Within rev-vdW-DF2, an ordered monolayer of the aminosilane C8H21NSi (O-H* + R-SiMe2(NMe2) → O-SiMe2R* + HNMe2, R = butyl) on hydroxylated rutile SnO2(110), with 4.7 terminal OH and 4.7 bridging OH per nm² (remark: not checked against measurements; sensitive to the slab's thickness; a small difference, which magnifies errors) is found to have a ΔE per added molecule (2.33 → 3.11 molecules/nm², ΔE < 0 favorable) of 0.6 eV.

An ordered monolayer of the carboxylic acid C9H18O2 (R-COOH → RCOO* + H*, R = octyl, H* on a surface anion) on bare tetragonal SrTiO3(001), TiO2-ended was studied in optB88-vdW on rev-vdW-DF2 geometries (remark: not checked against measurements; a small difference, which magnifies errors), where its ΔE per added molecule (3.30 → 4.95 molecules/nm², ΔE < 0 favorable) equals -1.9 eV.